{"formula": "RbBS₂O₈", "sg": "#130", "xc": "DFT-r2SCAN", "average volume of rubidium atoms by Bader partitioning [Å^3]": 24.6, "average volume of boron atoms by Bader partitioning [Å^3]": 1.2, "average volume of sulfur atoms by Bader partitioning [Å^3]": 3.7, "average volume of oxygen atoms by Bader partitioning [Å^3]": 16.1}